Calculated properties

Compound & Space group & Case & Method & Result \\
\hline
ordered Ga$_{0.4}$Al$_{0.6}$As & Cm, no. 8 & under uniaxial strain of -0.8% in the [100] direction & hybrid DFT (HSE06) & maximum first-shell Al–neighbour separation r$_{max}$ 2.458 Å; average lateral strain 0.163 % \\
Ga$_{2}$AlB$_{2}$N$_{5}$ & Imm2, no. 44 & - & r2SCAN+rVV10 & maximum first-shell Al–neighbour separation r$_{max}$ 1.878 Å \\
ScGa2AlN4 & Pmm2 & - & DFT (r2SCAN) & maximum first-shell Al–neighbour separation r$_{max}$ 1.923 Å \\
GaAl2NP2 & Imm2 & at 6 GPa & DFT (r2SCAN) & maximum first-shell Al–neighbour separation r$_{max}$ 1.861 Å; ΔV/V -4.801 % \\
Al$_{4}$SiGe$_{3}$P$_{4}$ & Cm, no. 8 & (001) biaxial strain, ε = -2% & DFT (r2SCAN) & maximum first-shell Al–neighbour separation r$_{max}$ 2.457 Å; ε$_{⊥}$ (normal to the (001) plane) 1.142 % \\
ordered In$_{0.2}$Al$_{0.8}$N & Imm2, no. 44 & (001) biaxial strain, ε = -3% & DFT (r2SCAN) & maximum first-shell Al–neighbour separation r$_{max}$ 1.906 Å; ε$_{⊥}$ (normal to the (001) plane) 3.149 % \\
Ga$_{3}$AlPAs$_{3}$ & Pmm2, no. 25 & (001) biaxial strain, ε = +0.5% & DFT (r2SCAN) & maximum first-shell Al–neighbour separation r$_{max}$ 2.454 Å; ε$_{⊥}$ (normal to the (001) plane) -0.444 % \\
NiAl3 & C2/m & -1% uniaxial strain along [100] & DFT (r2SCAN) & maximum first-shell Al–neighbour separation r$_{max}$ 2.787 Å; average lateral strain 0.449 % \\
AlPS$_{3}$Se & P1, no. 1 & (001) biaxial strain, ε = +0.8% & DFT (r2SCAN) & maximum first-shell Al–neighbour separation r$_{max}$ 2.399 Å; ε$_{⊥}$ (normal to the (001) plane) -0.890 % \\
Mn$_{2}$Co$_{3}$Al & Cmmm, no. 65 & - & DFT (r2SCAN) & maximum first-shell Al–neighbour separation r$_{max}$ 2.855 Å \\
TiNbGaAl & Pmmm & -2% biaxial strain in the (100) plane & DFT (r2SCAN) & maximum first-shell Al–neighbour separation r$_{max}$ 2.834 Å; ε$_{⊥}$ (normal to the (100) plane) 2.538 % \\
AlBN2 & Pm & at 10 GPa & r2SCAN+rVV10 & maximum first-shell Al–neighbour separation r$_{max}$ 1.815 Å; ΔV/V -17.33 % \\
InAl2P3 & Imm2 & - & DFT (r2SCAN) & maximum first-shell Al–neighbour separation r$_{max}$ 2.385 Å \\
ordered AlAs$_{0.25}$Sb$_{0.75}$ & Amm2, no. 38 & at a pressure of 3 GPa & DFT (r2SCAN) & maximum first-shell Al–neighbour separation r$_{max}$ 2.646 Å; ΔV/V -4.471 % \\
MgCuAl & Imma & - & DFT (r2SCAN) & maximum first-shell Al–neighbour separation r$_{max}$ 2.601 Å \\
Al$_{4}$AsSbBi$_{2}$ & P2/m, no. 10 & at a pressure of 2 GPa & DFT-PBEsol & maximum first-shell Al–neighbour separation r$_{max}$ 3.014 Å; ΔV/V -2.876 % \\